DFT results

r2SCAN+rVV10 predicts that a two-dimensional crystal of AgP₂BiSe₆ in R3̄, no. 148 (1 layer) (remark: doubtful) has an ionization potential (IP) of 5.85 eV.